lanthanum rhodium gallium arsenide (LaRh2GaAs) [#129]
functional: r2SCAN
interband imaginary permittivity ε″ at 0.5 eV: 71
interband imaginary permittivity ε″ at 0.75 eV: 31
interband imaginary permittivity ε″ at 1 eV: 17
interband imaginary permittivity ε″ at 1.25 eV: 16
interband imaginary permittivity ε″ at 1.5 eV: 19
interband imaginary permittivity ε″ at 2 eV: 13

rubidium sodium chromium bromide (Rb3Na3CrBr8) [#12]
functional: r2SCAN+U+rVV10
hole effective mass mh* at 2° from [100]: 4.1 m₀
m*h,b: 14 m₀
hole mass 2° off the ab-plane normal: 47 m₀